DFT results

amorphous SiO2 with 4.1 OH per nm², reaction O-H* + Hf(NMe2)4 → O-Hf(NMe2)3* + HNMe2 (Hf(NMe2)4 = tetrakis(dimethylamido)hafnium) at a full inhibitor layer of 1,3-diisopropylimidazol-2-ylidene (bound by IiPr + H* → C9H17N2*; 0.7 per nm²), 1.45 nm² cell by rev-vdW-DF2//r²SCAN+rVV10 (remark: not checked against measurements; from a constrained structure, not a true saddle; one patch of a glass that a learned potential made; the slab has a lower form) => E_TS − E(separated reactants) -0.96 eV, reaction barrier from the adsorbed state 0.26 eV